Simulation summary

Crystal & Symmetry & System & Method & Mean frequency-normalised phonon linewidth at 300 K from MLIP-based Boltzmann transport [%] & off-diagonal fraction κ_OD/κ_L at 300 K (phonon Boltzmann transport, MLFF) [%] & 4ph share of the total scattering rate of heat-carrying phonons at 300 K (phonon BTE with an ML potential) [%] & Λ at κ_cum/κ_L = 0.5 (MLP-based phonon BTE, 300 K) [nm] \\
\hline
h-YMO & No. 185 & temperature: 300 & Boltzmann equation in PET-OMat, on a structure that the potential relaxed and DFT didn't & 2.29 & 6.29 & 4.3 & 62.3 \\